Computed values

* trigonal ordered Sn0.3125Ge0.3125Si0.375 (space group #156), In-for-Ge substitution (InGe) (site 5 of 5), 1 of 15 replaced: vdW-DF3-opt1 (remark: doubtful: it includes the strain energy of another functional's geometry) energy of substitution 0.2 eV
* tetragonal MgScPd4Ga2 (space group #123), Co-for-Pd substitution (CoPd), 1 of 16 replaced: GGA-PBEsol energy of substitution 1.2 eV
* monoclinic niobium(IV) telluride (space group #12), Cd-for-Nb substitution (CdNb) (site 2 of 2), 1 of 9 replaced: r²SCAN energy of substitution 2.0 eV
* monoclinic Hf5S4Se4Te2 (space group #8), Sb-for-Se substitution (SbSe) (site 3 of 4), 1 of 8 replaced: HSE06+D3(BJ) (remark: doubtful: it includes the strain energy of another functional's geometry) energy of substitution 2.7 eV
* triclinic RbBr2Cl (space group #2), I-for-Cl substitution (ICl), 1 of 6 replaced: HSE energy of substitution 0.4 eV
* orthorhombic Pd3S (space group #63), Ag-for-Pd substitution (AgPd) (9-fold site), 1 of 24 replaced: BEEF-vdW (remark: doubtful: it includes the strain energy of another functional's geometry) energy of substitution 0.2 eV
* chalcopyrite zinc tin diphosphide (space group #122), Br-for-P substitution (BrP), 1 of 16 replaced: r2SCAN+rVV10 (remark: doubtful: it includes the strain energy of another functional's geometry) energy of substitution 1.2 eV
* tetragonal Al2SiSe (space group #122), As-for-Si substitution (AsSi), 1 of 8 replaced: r²SCAN energy of substitution -0.4 eV
* rhombohedral ordered Ga0.75Al0.25As (space group #160), Pb-for-Al substitution (PbAl) (site 2 of 2), 1 of 6 replaced: r²SCAN energy of substitution 2.3 eV
* langasite-type Ca3Ga3Si2TaO14, N-for-O substitution (NO) (next to 1 Ga and 1 Si), 1 of 28 replaced: HSE (remark: doubtful: it includes the strain energy of another functional's geometry) energy of substitution 5.2 eV
* SrV4O10 (space group P-1), Na substituting for V (site 2 of 4), 1 in 8: SCAN+rVV10 (remark: doubtful: it includes the strain energy of another functional's geometry) energy of substitution 5.9 eV
* monoclinic CsKMgPb (space group #6), Ga-for-Pb substitution (GaPb), 1 of 12 replaced: GAM energy of substitution 0.6 eV
* cinnabar-type mercury(II) selenide (space group #154), Pb-for-Hg substitution (PbHg), 1 of 12 replaced: r2SCAN+rVV10 energy of substitution -0.4 eV
* kesterite CZGeS, Na-for-Zn substitution (NaZn), 1 of 4 replaced: WC (remark: doubtful: it includes the strain energy of another functional's geometry) energy of substitution 0.4 eV
* monoclinic HfSe3 (hafnium triselenide) (space group #11), Ce-for-Hf substitution (CeHf), 1 of 8 replaced: TM (remark: doubtful: it includes the strain energy of another functional's geometry) energy of substitution -0.7 eV
* Cu2As2O7 (space group C2/c), Cl substituting for O (site 1 of 4), 1 in 28: r²SCAN (remark: not the ground state) energy of substitution 2.6 eV
* chalcopyrite cadmium tin diphosphide (space group #122), Rh-for-Cd substitution (RhCd), 1 of 8 replaced: MACE-MPA-0 (machine-learned potential) energy of substitution 0.0 eV
* rhombohedral Sc4PtCu2Al (space group #166), Ni-for-Cu substitution (NiCu), 1 of 8 replaced: SevenNet-0 (machine-learned potential) energy of substitution -0.4 eV
* HfTaNbC3 (space group P4mm), Ti substituting for Ta (site 2 of 2), 1 in 8: HSE energy of substitution -0.7 eV
* rhombohedral SnSTe (space group #160), Hf-for-Sn substitution (HfSn) (3-fold site), 1 of 8 replaced: GGA-PBEsol energy of substitution -2.3 eV
* tetragonal Sc2VRh5B2 (space group #127), Nb-for-vanadium substitution (Nb_{V}), 1 of 4 replaced: r2SCAN+rVV10 (remark: doubtful: it includes the strain energy of another functional's geometry) energy of substitution 0.0 eV
* monoclinic Mg2Cd2Se3Te (space group #5), Cl-for-Se substitution (ClSe) (site 2 of 2), 1 of 12 replaced: BEEF-vdW (remark: doubtful: it includes the strain energy of another functional's geometry) energy of substitution 0.3 eV
* rhombohedral TiCo2Al2 (space group #160), Au-for-Co substitution (AuCo) (next to 6 Al and 6 Co), 1 of 14 replaced: vdW-DF2 (remark: doubtful: it includes the strain energy of another functional's geometry) energy of substitution 0.4 eV
* orthorhombic Rb2H2SeO2Cl4 (space group #36), S-for-O substitution (SO) (3-fold site), 1 of 8 replaced: DFT-LDA energy of substitution 2.0 eV
* calcite-type iron(III) borate, Co-for-Fe substitution (CoFe), 1 of 8 replaced: AM05 (remark: doubtful: it includes the strain energy of another functional's geometry) energy of substitution 1.4 eV
* orthorhombic Cu2CdSiSe4 (space group #31), B-for-Si substitution (BSi), 1 of 4 replaced: DFT-LDA (remark: doubtful: it includes the strain energy of another functional's geometry) energy of substitution 1.1 eV
* palmierite-type Ba3Nb2O8, Bi-for-Nb substitution (BiNb), 1 of 4 replaced: r²SCAN energy of substitution 8.1 eV
* monoclinic VP2O7 (space group #4), Nb-for-vanadium substitution (Nb_{V}), 1 of 4 replaced: r²SCAN energy of substitution -1.7 eV
* La3Ag2Al7 (space group R-3m), Cu substituting for Ag, 1 in 8: GGA-PBEsol energy of substitution 0.1 eV
* tetragonal La4Ag3Zn (space group #123), Au-for-Zn substitution (AuZn), 1 of 4 replaced: HSE energy of substitution -0.8 eV
* AgCuGa2Se2Te2 (space group C2), I substituting for Te, 1 in 10: SevenNet-l3i5+D3(BJ) (machine-learned potential) energy of substitution -0.2 eV
* Ge2Sb2SeTe4 (space group Cm), Sn substituting for Sb (next to 2 Se and 4 Te), 1 in 8: MACE-MPA-0 (machine-learned potential) energy of substitution -0.4 eV